compound, space group, case, theory, remark, isotropic ¹⁹⁵Pt hyperfine coupling a [MHz], axial ¹⁹⁵Pt hyperfine coupling b (A∥ = a + 2b) [MHz]
4H-SiC, P63mc, "interstitial Pt, 4H polytype, charge -1, spin 1/2, about C1 symmetry, nucleus: Pt with 3 C at 2.01 to 2.30 Å and 5 Si at 2.13 to 2.60 Å, part of the defect, 2.13 Å from the atom with the most spin", r²SCAN on HSE06 geometries, transition-metal guests' couplings missed their lab check; in a test radical the isotropic part was over 25% off the all-electron value, -23.6, 17.6